DFT results

- NbW$_{3}$Se$_{6}$Te$_{2}$ (Pm): r2SCAN meta-GGA (remark: doubtful) electronic DOS in a window of about ±0.4 eV centered on the Fermi energy 0.257 states/eV per atom
- hafnium zirconium nitride HfZr$_{5}$N$_{6}$ (P$\bar{6}$m2), (10$\bar{1}$0) plane strained biaxially by +2%, remaining dimensions unchanged: DFT (PBEsol) electronic DOS in a window of about ±0.4 eV centered on the Fermi energy 0.290 states/eV per atom, strain energy E$_{s}$ 18.00 meV per atom, average of the two in-plane principal stresses (tension taken as positive) 12.01 GPa
- Fe-Mo compound Fe$_{2}$Mo (P6$_{3}$/mmc), (10$\bar{1}$0) plane strained biaxially by +3%, remaining dimensions unchanged: DFT (PBEsol) (remark: doubtful) electronic DOS in a window of about ±0.4 eV centered on the Fermi energy 1.212 states/eV per atom, near-E$_{F}$ spin polarization 9.52 %, max. atomic spin moment m$_{s}$ 1.287 Bohr magnetons, strain energy E$_{s}$ 36.47 meV per atom, average of the two in-plane principal stresses (tension taken as positive) 15.58 GPa
- indium monoarsenide (Pmmn), lattice parameters set to InSb values: DFT (PBE) electronic DOS in a window of about ±0.4 eV centered on the Fermi energy 0.508 states/eV per atom
- TaNb2N3 (P21/m), -1% uniaxial strain along [001]: DFT (PBEsol) electronic DOS in a window of about ±0.4 eV centered on the Fermi energy 0.407 states/eV per atom, strain energy E$_{s}$ 0.860 meV per atom, uniaxial stress (tension positive) -2.700 GPa
- tantalum niobium carbide TaNbC$_{2}$ (P$\bar{6}$), +2.25% uniaxial strain parallel to [0001]: AM05 electronic DOS in a window of about ±0.4 eV centered on the Fermi energy 0.540 states/eV per atom
- hafnium niobium carbide Hf$_{5}$NbC$_{6}$ (C2/m), +2% (001) biaxial strain: r2SCAN meta-GGA electronic DOS in a window of about ±0.4 eV centered on the Fermi energy 0.165 states/eV per atom, average of the two in-plane principal stresses (tension taken as positive) 11.11 GPa
- WReS$_{2}$Se$_{2}$ (Pm), +4.5% (001) biaxial strain: r2SCAN meta-GGA (remark: doubtful: the average over energy may be far from the value at the Fermi level itself, and can even change the other way) electronic DOS in a window of about ±0.4 eV centered on the Fermi energy 0.389 states/eV per atom
- niobium platinum phosphide Nb$_{4}$Pt$_{3}$P$_{8}$ (P$\bar{4}$m2), lattice parameters set to Nb$_{4}$Ni$_{3}$P$_{8}$ values: DFT (PBE) electronic DOS in a window of about ±0.4 eV centered on the Fermi energy 0.418 states/eV per atom
- rhenium technetium boride ReTcB$_{4}$ (C2/m), +0.75% (001) biaxial strain: DFT (PBEsol) electronic DOS in a window of about ±0.4 eV centered on the Fermi energy 0.222 states/eV per atom, strain energy E$_{s}$ 2.505 meV per atom, average of the two in-plane principal stresses (tension taken as positive) 6.104 GPa
- molybdenum tin sulfide MoSn$_{4}$S$_{10}$ (P$\bar{3}$m1): r2SCAN+rVV10 (remark: doubtful: the average over energy may be far from the value at the Fermi level itself, and can even change the other way) electronic DOS in a window of about ±0.4 eV centered on the Fermi energy 0.205 states/eV per atom
- cobalt hafnium silicide Co$_{4}$Hf$_{4}$Si$_{7}$ (I4/mmm): DFT (PBEsol) electronic DOS in a window of about ±0.4 eV centered on the Fermi energy 0.443 states/eV per atom